We ran r²SCAN on Bi replacing Al in scandium aluminum nitride ScAl7N8 (Cm) (an ordered alloy, on the 2a site with 4 N neighbours at a mean 1.91 Å) and found that its m_loc(Bi), q = -1, PAW-sphere projection is 0.27 μB.
When an interstitial C atom in intermetallic Cu2Al3 (P-3m1) (having pushed one Cu off its site) is calculated with r2SCAN + defect scattering theory (remark: not checked against measurements; less reliable, as a host atom has left its site), the direction-averaged residual resistivity per atomic percent in the dilute limit is 39.4 μΩ cm per at.%, the a-axis residual resistivity per atomic percent in the dilute limit is 35.2 μΩ cm per at.% and the residual resistivity increase per at.% of defects along [001], dilute limit is 47.8 μΩ cm per at.%.
We ran DD-PBE0 on HSE06 geometries on a complex of Ca replacing Ga and Hf replacing Ga in beta-Ga2O3 (C2/m) (charge +1, spin 1/2, on the Ga site with 6 O at a mean 2.00 Å and the Ga site with 6 O at a mean 2.00 Å, about C1 symmetry, nucleus: Ga with 6 O at 1.93 to 2.07 Å, 2.07 Å from the atom with the most spin) (remark: the isotropic part lacks core polarization) and found that its isotropic hf interaction constant a of ⁶⁹Ga is -43.2 MHz and its Ga-69 dipolar hyperfine constant A_dip (A∥ = A_iso + 2A_dip) is -0.60 MHz.
We ran r2SCAN+rVV10//rev-vdW-DF2 on the reaction MoCp2Cl2* → MoCpCl2* + (Cp)* on Mo(110) precovered with 9.1 CO per nm² (1.75 nm² cell) (remark: the same calculation in rev-vdW-DF2 missed its lab check on clean surfaces' barriers; an adsorbed state may be short-lived; the barrier may be far too high, as the path may not begin at the reactant's lowest pose; no saddle, and the path may rise further) and found that its activation energy along the proposed path, from the adsorbed reactant is 1.13 eV.
We ran a mean-field microkinetic model on rev-vdW-DF2 (worse than guessing on published processes) on thermal ALD of Mo2N by sequential MoCl4, then NH3, then H2 exposures on Mo/N-terminated β-phase Mo2N(001) (doses: 10 Pa for 2 s then 100 Pa for 10 s then 100 Pa for 10 s, with 5 s purges) (remark: this model missed its lab check; the model lacks some of a nitride's states, so a lack of growth may be false; saturation is unsure, as dense layers rebuild the surface; self-limited growth, off the film's composition) and found that its net Mo growth per cycle at 400 °C is 0.26 atoms/nm² and its net N growth per cycle at 400 °C is 0.26 atoms/nm².
We ran r²SCAN on Sn-doped InGaZnO4 (R3m, 25% of Zn sites substituted, 3.1×10²¹ cm⁻³) (crystal with Ga and Zn in separate layers, periodic array of neutral dopants, at the undoped r2SCAN lattice, site symmetry m, no spin-orbit coupling) (remark: not checked against measurements; the host is distorted throughout the cell; another form is close in energy, and other methods may prefer it; one dopant per cell can't show mixed charge states) and found that its number of itinerant carriers in the host bands per dopant is 0.00.
When a complex of C replacing O and La replacing Al in corundum (Al2O3) (charge +1, spin 1/2, about C1 symmetry, nucleus: Al with 6 O at 1.83 to 2.03 Å, 2.53 Å from the atom with the most spin) is calculated with HSE (remark: this charge is never the stable one; the sign means little, as η is near 1), the e²qQ/h of ²⁷Al is 2.13 MHz and the asymmetry parameter η is 0.97.
We ran rev-vdW-DF2 on the band of the symmetric C-H stretch of CH3 bonded to Ge (one mode per cell) at the reacting site before the step CH3* + H* → CH4(g) (at two bonded surface atoms (Ge-CH3 and Ge-H)) on (110)-oriented silicon with hydrogen surface termination outside the reaction site (1.3 nm² cell) and found that its ν̃_harm is 2952 cm⁻¹.